{"formula": "BaB₂S₄", "sg": "Cc", "xc": "r²SCAN+rVV10", "calculated density [g/cc]": 3.25, "ΔE vs. competing phases [meV atom⁻¹]": -21, "cohesive energy [eV per atom]": 5.04}
{"formula": "BiMgK", "sg": "P4/nmm", "xc": "r2SCAN", "calculated density [g/cc]": 4.48, "ΔE vs. competing phases [meV atom⁻¹]": -148, "cohesive energy [eV per atom]": 2.24}
{"formula": "Mo₄La₅O₁₆", "sg": "P1", "xc": "r²SCAN+U", "calculated density [g/cc]": 6.64, "ΔE vs. competing phases [meV atom⁻¹]": 19}
{"formula": "Ba₄S₃Cl", "sg": "Cmmm", "xc": "r2SCAN", "calculated density [g/cc]": 4.33, "ΔE vs. competing phases [meV atom⁻¹]": 6, "cohesive energy [eV per atom]": 4.67, "DOS at EF [per eV per atom]": 0.27}